MgZn2SeTe2 (Imm2, #44) (applied [100]–[010] shear of +6.75%) was studied in r2SCAN, where its lowest ω_opt(Γ) (< 0 if imaginary) equals 57.25 cm-1, its direction-averaged optical dielectric constant equals 6.410 and its static refractive index n(0) averaged over directions equals 2.532.
ordered GeS1.5Se0.5 (P1, #1) was studied in r²SCAN+D3(BJ), where its max. Γ phonon freq. (computed cell) equals 440.5 cm-1.
Co3Al2 (R-3m) was studied in PBEsol, where its density of electronic states g(E) within roughly 0.2 eV on either side of the Fermi level equals 1.087 states/eV per atom, its spin polarisation near the Fermi level equals -67.63 %, its Voigt–Reuss–Hill shear modulus equals 47.56 GPa, its Young's modulus E in the Hill approximation equals 129.4 GPa, its elastic stiffness coefficient c11 equals 262.5 GPa and its elastic stiffness coefficient c12 equals 160.7 GPa.
Within SOGGA, Ca2PdAu (Fm-3m, #225) ((110) biaxial strain, ε = -1%) is found to have a lowest ω_opt(Γ) (< 0 if imaginary) of 56.76 cm-1.
ZrAuCuSn (F-43m, #216) was studied in r2SCAN, where its mass per unit volume equals 10.60 g/cc, its mean nearest-neighbour (NN) spacing equals 2.882 Å, its unit-cell edge length a equals 6.656 Å and its mean bond length between the Au site and its 8 nearest neighbours equals 2.882 Å.
Within HSE06, half-Heusler NbIrGe (F-43m, #216) (uniaxial strain ε = +1.5% along [111]) is found to have a computed direct band gap of 1.925 eV.
FrTl2NbSe4 (I-42m, #121) was studied in PBEsol, where its computed band gap E_g equals 1.98 eV.
lead dioxide (Pnnm, #58) was studied in MACE-MPA-0 (machine-learned potential), where its lowest ω_opt(Γ) (< 0 if imaginary) equals 67.31 cm-1.
Within SG4, NaTlSe2S (Cm, #8) (remark: doubtful) is found to have a hole conductivity effective mass (directional harmonic mean) of 0.445 m_0.
Within rVV10, Zr3S5Te (P3m1, #156) is found to have a cell volume per atom of 24.4 A^3/atom.
Au3In (Pmmn) (-3% uniaxial strain along [001]) was studied in PET-MAD-S 1.6 (machine-learned potential), where its lowest ω_opt(Γ) (< 0 if imaginary) equals 39.41 cm-1.
IrAg3 (Pm-3m, #221) was studied in MS2, where its cell volume per atom equals 15.8 A^3/atom.